Computed values

[hybrid DFT (HSE06)] α-quartz GeO2 (space group P3121), interstitial B (B_i) diffusion, path: the lowest for long-range travel along one line, charge +3 (remark: depends on the cell's size; a rival form or path lies close; not checked against measurements): activation volume for migration (positive when the barrier increases with pressure) = 2.9 Å^3, strain derivative of the migration barrier for biaxial strain in the (001) plane (tensile positive) = 36 meV/%, minimum strain derivative of the migration barrier over orientations, uniaxial stress along [100] (tensile strain positive) = -6 meV/%, largest (most positive) strain coefficient of the migration energy among orientations, under uniaxial tension along [100] = 41 meV/%
[DFT (r2SCAN)] C-type Sc2O3, diffusion of Sc-site In via Sc vacancies, path: the lowest for long-range travel, charge -3 (remark: a rival form or path lies close; not checked against measurements): activation volume for migration (positive when the barrier increases with pressure) = -0.3 Å^3, biaxial strain sensitivity of the activation energy for migration, (001) plane, tension positive, signed minimum over orientations = -67 meV/%, strain derivative of the migration barrier for biaxial strain in the (001) plane (tensile positive), maximum over orientations = 84 meV/%, minimum strain derivative of the migration barrier over orientations, uniaxial stress along [110] (tensile strain positive) = -58 meV/%, largest (most positive) strain coefficient of the migration energy among orientations, under uniaxial tension along [110] = 99 meV/%
[hybrid DFT (HSE06)] rhombohedral LaAlO3 (space group R-3c), interstitial Br (Br_i) diffusion, path: the lowest for long-range travel, charge +1 (remark: rough, as the host's stress is far from linear; a rival form or path lies close; an unconfirmed saddle; depends on the cell's size; not checked against measurements): activation volume for migration (positive when the barrier increases with pressure) = -0.3 Å^3, strain derivative of the migration barrier for biaxial strain in the (001) plane (tensile positive) = 202 meV/%, minimum strain derivative of the migration barrier over orientations, uniaxial stress along [100] (tensile strain positive) = -16 meV/%, largest (most positive) strain coefficient of the migration energy among orientations, under uniaxial tension along [100] = 79 meV/%
[hybrid DFT (HSE06)] bromellite (BeO), interstitial Hf (Hf_i) diffusion, path: the lowest for long-range travel within one plane, charge +2 (remark: a rival form or path lies close; not checked against measurements): activation volume for migration (positive when the barrier increases with pressure) = 3.9 Å^3, strain derivative of the migration barrier for biaxial strain in the (001) plane (tensile positive) = -181 meV/%, minimum strain derivative of the migration barrier over orientations, uniaxial stress along [100] (tensile strain positive) = -170 meV/%, largest (most positive) strain coefficient of the migration energy among orientations, under uniaxial tension along [100] = 65 meV/%
[DFT (PBEsol)] zinc-blende InP, interstitial Pt (Pt_i) diffusion, path: the lowest for long-range travel, charge 0 (remark: the same calculation in r2SCAN missed its lab check): activation volume for migration (positive when the barrier increases with pressure) = -2.3 Å^3, biaxial strain sensitivity of the activation energy for migration, (001) plane, tension positive, signed minimum over orientations = 9 meV/%, strain derivative of the migration barrier for biaxial strain in the (001) plane (tensile positive), maximum over orientations = 9 meV/%, minimum strain derivative of the migration barrier over orientations, uniaxial stress along [110] (tensile strain positive) = -21 meV/%, largest (most positive) strain coefficient of the migration energy among orientations, under uniaxial tension along [110] = 30 meV/%